According to ωB97M-V//ωB97X-D3(BJ), the gas-phase reaction HfCl4 + Si(NH2)(OSiH3)3 → Hf(NH2)Cl3 + SiCl(OSiH3)3 (second reactant: a molecular model of an amino group on oxide; surface modeled: silicon oxynitride) (remark: not checked against measurements; the pair has a much lower bound form, so the molecule may stay on the site instead) has a ΔrH(298 K) of 45.1 kJ/mol, a reaction Gibbs free energy (T = 100 °C, p = 1 bar) of 27.6 kJ/mol, a reaction Gibbs free energy (T = 200 °C, p = 1 bar) of 23.5 kJ/mol, a reaction Gibbs free energy (T = 300 °C, p = 1 bar) of 19.3 kJ/mol and a reaction Gibbs free energy (T = 400 °C, p = 1 bar) of 15.3 kJ/mol. At the PBEsol + Boltzmann transport with a constant mean free path level, NiRhP (P4/nmm) (r2SCAN structure) (remark: not checked against measurements) shows a transverse Lorentz-force magnetoresistance Δρ/ρ (mean over three axes, B × MFP = 100 T nm) of 1.2 %, a transverse Lorentz-force magnetoresistance Δρ/ρ (mean over three axes, B × MFP = 1000 T nm) of 39 %, a longitudinal orbital magnetoresistance Δρ/ρ at Bℓ = 100 T nm, averaged over three axes of 1.3 % and a longitudinal orbital magnetoresistance Δρ/ρ at Bℓ = 1000 T nm, averaged over three axes of 24 %. According to ωB97M-V/C-PCM//B3LYP-D4 with no outer waters and a literature proton hydration energy, the reaction [Mn(NH3)(H2O)6]²⁺ ⇌ [Mn(NH3)(OH)(H2O)4]⁺ + H2O + H⁺ in aqueous solution (remark: the same calculation in ωB97M-V/SMD missed its lab check) has an acid ionization constant (pK_a) at 25 °C of 5.7. At the CCSD(T)//ωB97X-D3(BJ) level, gaseous ReF3 (name: rhenium trifluoride) (remark: not checked against measurements) shows an IE_v of 9.02 eV, an adiabatic ionization potential of 8.96 eV, a vertical electron affinity of 0.98 eV, an adiabatic electron affinity Eea of 1.97 eV and a vertical detachment energy (VDE) of the anion of 2.26 eV. According to r²SCAN, Ca-doped rocksalt ZnO with 50% of the cation sites substituted (stress-free, one quasi-random Zn24Ca24O48 cell) (remark: not checked against measurements) has a lattice constant a of 4.563 Å. At the LAK with a full core hole on r2SCAN geometries level, an O atom (neighbours Ga at 1.84 Å (which has 4 O), In at 2.12 Å (5 O), In at 2.13 Å (6 O)) in low-density a-InGaZnO4 model with ρ = 4.75 g·cm⁻³ (defect-free, quenched sample 3, 1 eV broadening, energy scale calibrated to ZnO's measured peak) (remark: not checked against measurements; a learned potential made the glass) shows an O K-edge XAS peak cross-section (1st of 2 peaks) of 0.98 Mb and an O K-edge XAS peak cross-section (peak 2 of 2) of 0.80 Mb. At the rev-vdW-DF2 level, an ordered monolayer of the phosphonic acid C12H11O3P (R-PO(OH)2 → RPO3H* + ½ H2, R = biphenyl-4-yl) on pristine Cu(111) (3.64 molecules per nm², 1 per cell) (remark: this kind of calculation missed its lab check; such tilts were far too large) shows a cant angle of the chains from the surface normal of 36 degrees. At the ωB97M-V//PBE0-D3(BJ) level, gaseous TiCl shows an energy of the broken-symmetry doublet relative to the quartet of 30.3 kJ/mol. At the RPBE//r2SCAN+rVV10 level, the reaction Cl* + H* → HCl(g) (recombinative desorption) at neighbouring atoms of two dimers in one row (Si-Cl and Si-H) on otherwise clean Si(001)-2×1, calculated in a cell of four dimers (1.18 nm² cell) (remark: not checked against measurements) shows a reaction energy to the separated products of 2.04 eV. At the r2SCAN+rVV10 level, tetrakis(tert-butoxo)hafnium adsorbed on a full inhibitor layer of butanal (bound by butanal → C4H8O*; 0.9 per nm²) on non-crystalline Si3N4 with 4.3 surface NH2 and 4.3 surface NH per square nanometer (1.16 nm² cell) (remark: not checked against measurements; crowded by its periodic images; one patch of a glass that a learned potential made; the slab has a lower form) shows an energy change on adsorption of the intact molecule (negative if bound) of -1.42 eV. At the GGA-PBEsol level, La-doped rocksalt Al0.83Sc0.17N with 4.17% of the cation sites substituted (stress-free, one quasi-random Al38Sc8La2N48 cell) (remark: the same calculation in r2SCAN+rVV10 missed its lab check) shows an energy above the wurtzite phase of 234.0 meV per formula unit. At the LAK + Landauer transport level, interstitial F at the Σ5(210)[001] STGB in CsCl-type NiAl (5.45 solute atoms per nm²) (remark: the same calculation in r2SCAN missed its lab check on pure metals' clean boundaries; the solute changed the boundary's structure; may not be converged) shows a segregation-induced change in GB specific resistance of 0.961 fΩ m², an AR of 1.81 fΩ m², an electron reflection coefficient R (mean) of 64.8 % and a Landauer conductance divided by cross-sectional area of 0.3574 ×10¹⁵ S/m². According to ωB97X-D3(BJ), gaseous MnI(CO)5⁻ (doublet, anion of: pentacarbonyliodomanganese) has a lowest spin population on any one carbonyl ligand from Hirshfeld analysis of 0.00 and a highest Hirshfeld spin density on any one CO ligand of 0.06. According to harmonic transition-state theory on RPBE//rev-vdW-DF2, the reaction Hdmpd* → dmpd* + H* on Ru(0001) (Hdmpd: 2,4-dimethyl-1,3-pentadiene, dmpd: 2,4-dimethylpentadienyl) has a log10 of the rate constant of the forward reaction in s⁻¹ at 200 °C of 8.4, a log10 of the rate constant of the forward reaction in s⁻¹ at 300 °C of 9.2, a log10 of the rate constant of the forward reaction in s⁻¹ at 400 °C of 9.8, a log10 of the reverse rate constant in s⁻¹ at 300 °C, per site at unit coverages of 4.9 and a log10 of the reaction probability per gas-surface collision at 300 °C of -6.4. At the CCSD(T)//ωB97X-D3(BJ) level, dissociative ionization of gaseous Co(O)H2 into CoH2 + O⁺ + 2 e⁻ by electron impact (remark: not checked against measurements; a large triples correction; spin-contaminated; a species has a lower, rearranged form; the neutral has a lower form) shows a reaction threshold energy from thermochemistry at 0 K of 16.84 eV. According to r2SCAN+rVV10, the reaction N-H* + SiH3Me → N-SiH2Me* + H2 (SiH3Me = methylsilane) on a-Si2N2O (NH2: 1.7 nm⁻², OH: 3.4 nm⁻², NH: 3.4 nm⁻²) (1.18 nm² cell) (remark: not checked against measurements; its edge-sharing tetrahedra may be unusually reactive; one patch of a glass that a learned potential made; the slab has a lower form) has a final-state energy with products adsorbed, relative to reactants at infinite separation of -0.60 eV, a ΔE, separated reactants → separated products of -0.56 eV and a by-product desorption energy of 0.04 eV.